{"compound": "rhombohedral RhTe6Br3", "space_group": "No. 167", "method": "GGA-PBE", "heat of formation [eV atom⁻¹]": -0.33}